Calculated properties

Within DFT (r2SCAN), RhRu4Zr5 (P4/mmm, No. 123) (remark: metallic, and in good metals electrons carry most of the heat) is found to have a bulk over shear modulus of 2.45, a longitudinal sound speed of 5.64 km/s, a transverse sound speed of 2.90 km/s, a mean sound speed of 3.25 km/s, a Debye temperature of 373 K and a minimum lattice thermal conductivity of 0.95 W/(m K). Within DFT (r2SCAN), ScLa5 (Cmmm, No. 65) (remark: metallic, and in good metals electrons carry most of the heat) is found to have a bulk over shear modulus of 1.32, a longitudinal sound speed of 2.87 km/s, a transverse sound speed of 1.76 km/s, a mean sound speed of 1.95 km/s, a Debye temperature of 176 K and a minimum lattice thermal conductivity of 0.33 W/(m K).